Computed values

When MnIr$_3$ (Pm-3m, No. 221) is calculated with r²SCAN, the electric field gradient V$_{zz}$ at Mn is -1.50 ×10²¹ V/m², the electric field gradient asymmetry η at the manganese nucleus is 0.00, the modulus of the manganese nuclear quadrupole coupling e²Qq/h is 12.0 MHz and the highest-frequency Mn NQR line is 3.60 MHz.
When ZrCl$_3$ (C2/m, No. 12) is calculated with r2SCAN+rVV10, the electric field gradient V$_{zz}$ at Zr is 6.58 ×10²¹ V/m², the electric field gradient asymmetry η at the zirconium nucleus is 0.28, the modulus of the zirconium nuclear quadrupole coupling e²Qq/h is 28.0 MHz and the highest-frequency Zr NQR line is 8.27 MHz.
When Ra2AgF8 (Immm) is calculated with r²SCAN, the electric field gradient V$_{zz}$ at Ag is -26.9 ×10²¹ V/m², the electric field gradient asymmetry η at the silver nucleus is 0.20, the electric field gradient V$_{zz}$ at Ra is 25.1 ×10²¹ V/m² and the electric field gradient asymmetry η at the radium nucleus is 0.09.
We ran r2SCAN+rVV10 on NbPCl$_{10}$ (P-1, No. 2) and found that its electric field gradient V$_{zz}$ at P is 0.32 ×10²¹ V/m² and its electric field gradient asymmetry η at the phosphorus nucleus is 0.59.
When Na$_3$TeO$_3$F$_3$ (R3, No. 146) is calculated with r²SCAN, the electric field gradient V$_{zz}$ at F is 13.5 ×10²¹ V/m² and the electric field gradient asymmetry η at the fluorine nucleus is 0.05.
When Mg3AgGa2 (P4/mmm) is calculated with r²SCAN, the electric field gradient V$_{zz}$ at Ga is -0.74 ×10²¹ V/m², the electric field gradient asymmetry η at the gallium nucleus is 0.00, the modulus of the gallium nuclear quadrupole coupling e²Qq/h is 3.06 MHz and the highest-frequency Ga NQR line is 1.53 MHz.
When ThVO4Br (C2/m) is calculated with r²SCAN, the electric field gradient V$_{zz}$ at Th is 10.5 ×10²¹ V/m², the electric field gradient asymmetry η at the thorium nucleus is 0.80, the modulus of the thorium nuclear quadrupole coupling e²Qq/h is 792 MHz, the highest-frequency Th NQR line is 217 MHz, the electric field gradient V$_{zz}$ at V is 5.34 ×10²¹ V/m² and the electric field gradient asymmetry η at the vanadium nucleus is 0.14.
When Zr$_3$NiCuAuAl$_3$ (P-6, No. 174) is calculated with r²SCAN, the electric field gradient V$_{zz}$ at Zr is -6.67 ×10²¹ V/m², the electric field gradient asymmetry η at the zirconium nucleus is 0.74, the modulus of the zirconium nuclear quadrupole coupling e²Qq/h is 28.4 MHz, the highest-frequency Zr NQR line is 7.85 MHz, the electric field gradient V$_{zz}$ at Ni is -2.54 ×10²¹ V/m² and the electric field gradient asymmetry η at the nickel nucleus is 0.00.
When Rh$_2$Pd$_{13}$ (P-1, No. 2) is calculated with r²SCAN, the electric field gradient V$_{zz}$ at Rh is 0.86 ×10²¹ V/m² and the electric field gradient asymmetry η at the rhodium nucleus is 0.34.
When CoF2 (P42/mnm) is calculated with r2SCAN+U, the electric field gradient V$_{zz}$ at Co is -9.80 ×10²¹ V/m², the electric field gradient asymmetry η at the cobalt nucleus is 0.03, the modulus of the cobalt nuclear quadrupole coupling e²Qq/h is 99.5 MHz, the highest-frequency Co NQR line is 21.3 MHz, the electric field gradient V$_{zz}$ at F is -7.05 ×10²¹ V/m² and the electric field gradient asymmetry η at the fluorine nucleus is 0.49.
When Cd3In2Se3S3 (R3) is calculated with r2SCAN+rVV10, the electric field gradient V$_{zz}$ at Cd is -8.12 ×10²¹ V/m², the electric field gradient asymmetry η at the cadmium nucleus is 0.34, the electric field gradient V$_{zz}$ at S is -9.33 ×10²¹ V/m², the electric field gradient asymmetry η at the sulfur nucleus is 0.66, the modulus of the sulfur nuclear quadrupole coupling e²Qq/h is 15.7 MHz and the highest-frequency S NQR line is 8.37 MHz.
When C9H9ClO3 (P21) is calculated with r2SCAN+rVV10, the electric field gradient V$_{zz}$ at Cl is 34.5 ×10²¹ V/m², the electric field gradient asymmetry η at the chlorine nucleus is 0.10, the modulus of the chlorine nuclear quadrupole coupling e²Qq/h is 68.1 MHz and the highest-frequency Cl NQR line is 34.1 MHz.
When BaMgZnV2O8 (Iba2) is calculated with r²SCAN, the electric field gradient V$_{zz}$ at Ba is -1.10 ×10²¹ V/m², the electric field gradient asymmetry η at the barium nucleus is 0.07, the modulus of the barium nuclear quadrupole coupling e²Qq/h is 6.28 MHz, the highest-frequency Ba NQR line is 3.14 MHz, the electric field gradient V$_{zz}$ at Mg is -0.86 ×10²¹ V/m² and the electric field gradient asymmetry η at the magnesium nucleus is 0.55.
When Ca$_5$MoN$_5$ (Pbcm, No. 57) is calculated with r²SCAN, the electric field gradient V$_{zz}$ at Mo is -8.16 ×10²¹ V/m², the electric field gradient asymmetry η at the molybdenum nucleus is 0.83, the modulus of the molybdenum nuclear quadrupole coupling e²Qq/h is 4.34 MHz and the highest-frequency Mo NQR line is 1.18 MHz.
When Ba$_2$AuZn$_6$Al (C2/m, No. 12) is calculated with r²SCAN, the electric field gradient V$_{zz}$ at Ba is -5.44 ×10²¹ V/m², the electric field gradient asymmetry η at the barium nucleus is 0.32, the modulus of the barium nuclear quadrupole coupling e²Qq/h is 31.1 MHz, the highest-frequency Ba NQR line is 15.8 MHz, the electric field gradient V$_{zz}$ at Al is 0.73 ×10²¹ V/m² and the electric field gradient asymmetry η at the aluminum nucleus is 0.02.
When AgMoBrCl$_6$ (P1, No. 1) is calculated with r2SCAN+rVV10, the electric field gradient V$_{zz}$ at Br is 19.8 ×10²¹ V/m², the electric field gradient asymmetry η at the bromine nucleus is 0.83, the modulus of the bromine nuclear quadrupole coupling e²Qq/h is 148 MHz and the highest-frequency Br NQR line is 82.1 MHz.